Simulation summary

WC gives tetragonal ordered Mg$_{0.5}$Zn$_{0.5}$Se [P$\bar{4}$m2, No. 115] (+2.25% biaxial strain parallel to (001), zero out-of-plane strain) an elastic strain energy of 8.735 meV atom⁻¹ and a mean in-plane stress σ$_∥$ (positive = tensile) of 2.391 GPa.
PET-MAD-S 1.6 (machine-learned potential) predicts that LiNbO3-type ZnTiO3 [R3c] (+0.8% uniaxial strain along [1-100]) has an elastic strain energy of 0.494 meV atom⁻¹ and a tension-positive uniaxial stress of 1.841 GPa.
GFN1-xTB (tight binding) gives tetragonal Al$_3$P$_2$As [I$\bar{4}$m2, No. 119] (biaxially strained by +1% in the (110) plane) an elastic strain energy of 1.240 meV atom⁻¹ and a mean in-plane stress σ$_∥$ (positive = tensile) of 0.909 GPa.
MACE-MPA-0 (machine-learned potential) predicts that tetragonal Lu$_2$PdAg [P4/mmm, No. 123] (+1.5% strain along the [110] axis, no transverse cell relaxation) has an elastic strain energy of 1.897 meV atom⁻¹ and a tension-positive uniaxial stress of 1.852 GPa.
PBEsol predicts that tetragonal rutile stannic oxide (+1.5% biaxial strain parallel to (100), zero out-of-plane strain) has an elastic strain energy of 7.027 meV atom⁻¹ and a mean in-plane stress σ$_∥$ (positive = tensile) of 6.411 GPa.
r2SCAN predicts that HgMoO4 [C2/c] (+1.6% uniaxial strain along [100]) has an elastic strain energy of 1.618 meV atom⁻¹ and a tension-positive uniaxial stress of 2.412 GPa.
BEEF-vdW predicts that Ag2ZnSnS4 [I-42m] (+1% biaxial strain in the (001) plane) has an elastic strain energy of 0.726 meV atom⁻¹ and a mean in-plane stress σ$_∥$ (positive = tensile) of 0.514 GPa.
r2SCAN gives triclinic CuPbAsO$_4$ [P$\bar{1}$, No. 2] (biaxially strained by -1.5% in the (001) plane) an elastic strain energy of 2.112 meV atom⁻¹ and a mean in-plane stress σ$_∥$ (positive = tensile) of -1.554 GPa.